Compound	System	Method	Remark	Lower limit of log_10[R_uptake(Ru(0001))/R_uptake(SiO2)] at 150 °C	Lower limit of log_10[R_uptake(Ru(0001))/R_uptake(SiO2)] at 250 °C	Lower limit of log_10[R_uptake(Ru(0001))/R_uptake(SiO2)] at 350 °C	Upper estimate of log10 of the uptake rate on Ru(0001) relative to SiO2 at 150 °C	Upper estimate of log10 of the uptake rate on Ru(0001) relative to SiO2 at 250 °C	Upper estimate of log10 of the uptake rate on Ru(0001) relative to SiO2 at 350 °C
bare Ru(0001) surface relative to amorphous SiO2 with 4.1 OH nm⁻²	initial uptake of (1,3-cyclohexadiene)(p-cymene)ruthenium after the inhibitor acetylacetone (enol) (100 Pa; a full layer wherever it stays), p_precursor = 10 Pa	transition-state theory on optB88-vdW//r²SCAN+rVV10 (no better than guessing on published processes)	r2SCAN+rVV10 missed its lab check on sticking probabilities; first steps on ideal surfaces, not a film's selectivity; one patch of a glass that a learned potential made; the limits are for a further step that takes 1 s or no time; the slab has a lower form; this approach missed its lab check on selectivity; uptake on Ru(0001) is rough; uptake on SiO2 may be too low	-14.1	-12.6	-11.3	-10.0	-5.5	-3.0